When CaLaS2F (space group P4/nmm) is calculated with vdW-DF-cx, the average volume per atom is 22.3 Å^3/atom.

When AgGeP2 (space group I-42d) is calculated with WC, the average volume per atom is 20.9 Å^3/atom.

We ran WC on NaAsF6 (space group R-3) and found that its average volume per atom is 13.1 Å^3/atom.

When Mo$_8$CrW (space group #2) is calculated with HSE06, the average volume per atom is 15.1 Å^3/atom.